baddeleyite-type hafnium dioxide, Cu(i)-Al(Hf), charge +1, spin 1/2, about C1 symmetry, nucleus: Hf with 7 O at 2.04 to 2.22 Å, 3.88 Å from the atom with the most spin by DD-PBE0 on HSE06 geometries → net unpaired spin inside the atomic Voronoi polyhedron 0.003 electrons
ordered Hf0.5Zr0.5O2 (Pc), H(i)-W(Hf), polar orthorhombic phase, Hf and Zr in alternate (001) planes, charge -2, spin 1/2, about C1 symmetry, nucleus: Zr with 7 O at 2.03 to 2.35 Å, 3.76 Å from the atom with the most spin by PBEsol on HSE06 geometries → net unpaired spin inside the atomic Voronoi polyhedron 0.006 electrons
diamond cubic Si (Fd-3m), Au on Si's site next to Sb on Si's site, charge -1, spin 1/2, about Cs symmetry, nucleus: Si with 4 Si at 2.34 to 2.36 Å, 5.82 Å from the atom with the most spin, mean of 2 alike by PBEsol on HSE06 geometries → net unpaired spin inside the atomic Voronoi polyhedron 0.015 electrons
α-aluminium oxide, Cr(Al), charge +2, spin 1/2, about C1 symmetry, nucleus: Al with 6 O at 1.82 to 2.05 Å, 2.84 Å from the atom with the most spin by DD-PBE0 on HSE06 geometries → net unpaired spin inside the atomic Voronoi polyhedron 0.004 electrons